Calculated properties

Q: What does r²SCAN+rVV10 give for a free-standing (112) film of 8 cation layers cut from tetragonal (P42/nmc) ZrO2 (indexed on a 3.6 × 3.6 × 5.2 Å cell, with 1 × (3 O replaced by 2 N) on each face per 37 Å² cell) (remark: not checked against measurements; it may have no barrier to the lower form; only metastable)?
A: The change from the bulk in the spacing between cation layers 7 and 8 (counted from the face with the higher vacuum level) is -16.5 %.

Q: What does r²SCAN+rVV10 give for a free-standing HfO2 slab (parent phase: polar orthorhombic Pca21, orientation: (011), cation layers: 12) (polar axis along c, 3 H2O adsorbed on each surface and 1 H⁺ transferred from the positive to the negative surface per 37 Å² cell) (remark: not checked against measurements)?
A: The change from the bulk in the spacing between cation layers 7 and 8 (counted from the polarization's positive face) is -0.2 %, the change from the bulk in the spacing between cation layers 8 and 9 (counted from the polarization's positive face) is 0.2 %, the change from the bulk in the spacing between cation layers 9 and 10 (counted from the polarization's positive face) is -0.2 %, the change from the bulk in the spacing between cation layers 10 and 11 (counted from the polarization's positive face) is 1.3 % and the change from the bulk in the spacing between cation layers 11 and 12 (counted from the polarization's positive face) is -4.2 %.

Task: estimate the r²SCAN+rVV10 result for a free-standing (101) film of 8 cation layers cut from polar orthorhombic (Pca21) Hf0.5Zr0.5O2 (polar axis c, Hf and Zr in alternate planes, at -3% biaxial strain, with 1 × (OH⁻ added on the positive face and H⁺ added on the negative face) per 35 Å² cell) (remark: not checked against measurements).
Answer: change from the bulk in the spacing between cation layers 7 and 8 (counted from the polarization's positive face) -8.4 %